According to r2SCAN, Pd15Bi4Sb (P4/mmm) has a real part of the dielectric constant at a wavelength of 633 nm of -7.2 and an ε″(633 nm) of 36.
According to r2SCAN, Ca4Pt3Au (P4/mmm) has a real part of the dielectric constant at a wavelength of 633 nm of -15 and an ε″(633 nm) of 17.
At the r2SCAN level, Sc3Sn (I4/mmm) shows a real part of the dielectric constant at a wavelength of 633 nm of 2.7 and an ε″(633 nm) of 19.
At the r2SCAN level, Sc4Pt3Cu (Pm) shows a real part of the dielectric constant at a wavelength of 633 nm of 0.63 and an ε″(633 nm) of 15.
According to r2SCAN, La2Pd2Al (Immm) has a real part of the dielectric constant at a wavelength of 633 nm of -7.3 and an ε″(633 nm) of 18.
At the r2SCAN level, LaPdAl2 (Cmcm) shows a real part of the dielectric constant at a wavelength of 633 nm of -3.9 and an ε″(633 nm) of 21.
According to r2SCAN, ScAl2 (Cmmm) has a real part of the dielectric constant at a wavelength of 633 nm of -5.7 and an ε″(633 nm) of 23.
At the r2SCAN level, La8Au2Zn (C2/m) shows a real part of the dielectric constant at a wavelength of 633 nm of -12 and an ε″(633 nm) of 23.
According to r2SCAN, Sr2Ga3Al5 (Ibam) has a real part of the dielectric constant at a wavelength of 633 nm of 8.2 and an ε″(633 nm) of 32.
At the r2SCAN level, Ti8Bi (I4/mmm) shows a real part of the dielectric constant at a wavelength of 633 nm of -1.7 and an ε″(633 nm) of 20.
According to r2SCAN, ScRh2Ga (P4/mmm) has a real part of the dielectric constant at a wavelength of 633 nm of 4.5 and an ε″(633 nm) of 20.
At the r2SCAN level, BaAgGa2Ge (Imm2) shows a real part of the dielectric constant at a wavelength of 633 nm of 7.4 and an ε″(633 nm) of 22.
At the r2SCAN level, Co2RhIr (I-4m2) shows a real part of the dielectric constant at a wavelength of 633 nm of -5.2 and an ε″(633 nm) of 45.
According to r2SCAN, La3NiIr2Zn3 (P-62m) has a real part of the dielectric constant at a wavelength of 633 nm of -1.3 and an ε″(633 nm) of 25.
According to r2SCAN, Ca5Ag2In (I4/mcm) has a real part of the dielectric constant at a wavelength of 633 nm of -10 and an ε″(633 nm) of 9.6.
At the r2SCAN level, Hf3InB (Pm-3m) shows a real part of the dielectric constant at a wavelength of 633 nm of 16 and an ε″(633 nm) of 18.
According to r2SCAN, Ga6AlSn (P4/mmm) has a real part of the dielectric constant at a wavelength of 633 nm of -59 and an ε″(633 nm) of 25.
At the r2SCAN level, PdTi2S4 (C2/m) shows a real part of the dielectric constant at a wavelength of 633 nm of 3.6 and an ε″(633 nm) of 13.
At the r2SCAN level, ZrTi3 (Pmm2) shows a real part of the dielectric constant at a wavelength of 633 nm of -0.99 and an ε″(633 nm) of 32.
At the r2SCAN level, TiTa4Mo (C2/m) shows a real part of the dielectric constant at a wavelength of 633 nm of -3.0 and an ε″(633 nm) of 14.
At the r2SCAN level, TaPd2Cu (Pmmn) shows a real part of the dielectric constant at a wavelength of 633 nm of 10 and an ε″(633 nm) of 26.
According to r2SCAN, MnPtAl (P63/mmc) has a real part of the dielectric constant at a wavelength of 633 nm of -4.4 and an ε″(633 nm) of 17.
According to r2SCAN, BaCaRhIn2 (P4/mmm) has a real part of the dielectric constant at a wavelength of 633 nm of 4.9 and an ε″(633 nm) of 17.
At the r2SCAN level, TiRh5Ga2 (I4/mmm) shows a real part of the dielectric constant at a wavelength of 633 nm of 3.3 and an ε″(633 nm) of 36.
According to r2SCAN, YbGa2Ge3 (Cmc21) has a real part of the dielectric constant at a wavelength of 633 nm of 20 and an ε″(633 nm) of 15.
At the r2SCAN level, CaYNi2Si4 (Amm2) shows a real part of the dielectric constant at a wavelength of 633 nm of 4.1 and an ε″(633 nm) of 13.
At the r²SCAN+rVV10 level, Sc5PTe5 (C2/m) shows a real part of the dielectric constant at a wavelength of 633 nm of 9.8 and an ε″(633 nm) of 6.7.
According to r2SCAN, SrAgP (P-6m2) has a real part of the dielectric constant at a wavelength of 633 nm of 15 and an ε″(633 nm) of 3.6.
According to r2SCAN, CaNi5P2 (Immm) has a real part of the dielectric constant at a wavelength of 633 nm of -4.3 and an ε″(633 nm) of 15.
At the r2SCAN level, La6SnGe (P4/mmm) shows a real part of the dielectric constant at a wavelength of 633 nm of -6.1 and an ε″(633 nm) of 23.
According to r²SCAN+rVV10, Ca3Pd2Sb4 (C2/m) has a real part of the dielectric constant at a wavelength of 633 nm of -2.0 and an ε″(633 nm) of 17.
According to r2SCAN, AgAuNb2S4 (P-3m1) has a real part of the dielectric constant at a wavelength of 633 nm of 9.5 and an ε″(633 nm) of 13.